Calculated properties

r2SCAN+rVV10 predicts that an F atom (bonded to C; one of 3 alike) of intact adsorbed CF3 on clean Cu(111) (adsorbate coverage of 1.14 per nm²) has a fluorine–carbon bond length of 1.37 Å and a Δz above the uppermost heavy atom of the adsorbate-free surface of 2.6 Å.
r2SCAN molecular dynamics predicts that the recoil ejection of F from the surface of H-passivated Si(100)-2×1 (one H on every dimer atom) after an uptake of 1.7 HF/nm² (F bonded to 1 surface Si atom and 0.13 Å lower than the highest atom, initial velocity along the outward normal, 1.18 nm² supercell, T = 0 K) (remark: not checked against measurements) has an estimated outward kinetic energy of the ejected F atom after a recoil of 7.781 eV of 0.14 eV and an estimated outward kinetic energy of the ejected F atom after a recoil of 9.093 eV of 1.85 eV.
PBEsol gives the band of the antisymmetric Hf-O stretch of O bonded to three Hf (mixed with the antisymmetric Hf-O stretch of O bonded to two Hf; one mode per cell) at the reacting site after the step O-H* + O-HfCl3* → (O)2HfCl2* + HCl (earlier: HfCl4 binds at O-H and loses Cl as HCl) on hydroxylated m-HfO₂(1̄11) surface (OH coverage: 2.3 nm⁻² terminal, 2.3 nm⁻² bridging) (cell covering 1.3 square nanometres) (remark: such values missed their lab check in r2SCAN+rVV10; the product may have lower forms; less sure, as it couples to atoms that were held) a ν̃_harm of 703 cm-1.
r2SCAN+rVV10 predicts that cation–anion co-doped tetragonal ZrO₂ (P42/nmc) with Gd on 6.25% of cation sites and F on 3.12% of anion sites (zero stress, one Zr₃₀Gd₂O₆₂F₂ special quasirandom structure (SQS)) has an ECN of F of 2.8 and an average bond length lav of F of 2.230 Å.
a mean-field microkinetic model on RPBE//rev-vdW-DF2 (worse than guessing on published processes) gives thermal ALD of Ru on Ru(0001) using Ru(PF₃)₅ and O₂ (doses: 10 Pa for 2 s then 100 Pa for 10 s, with 5 s purges) (remark: this model missed its lab check; etching; that may be false, as this functional puts deposition too far uphill; etching may be this functional's error) a net growth per cycle (GPC) of Ru at 400 °C of -1.2 atoms/nm².
PW6B95-D3(BJ)//ωB97X-D3(BJ) predicts that the gas-phase oxidative addition IrCp(CO) + SiH4 → IrH(SiH3)Cp(CO) (remark: the same calculation in ωB97M-V missed its lab check on transition metals' reaction enthalpies; strong spin-orbit coupling is left out) has a ΔH_rxn at 298 K of -283.1 kJ/mol.
PBEsol predicts that W₄₅N₃₀O₂₅ in amorphous form (rapidly cooled from the liquid state) (remark: not fully relaxed; a learned potential made the glass) has a density of states at the Fermi level of 0.37 states/(eV atom).
r2SCAN+rVV10 predicts that antipolar orthorhombic (Pbca) ZrO2 with Zn on 3.12% of the cation sites and compensating vacancies on 1.56% of the O sites (stress-free, one quasi-random Zr31ZnO63 cell) (remark: not checked against measurements) has a smallest of the three pseudocubic lattice parameters of 5.029 Å, a second-longest pseudocubic lattice parameter of 5.095 Å and a longest pseudocubic lattice constant of 5.252 Å.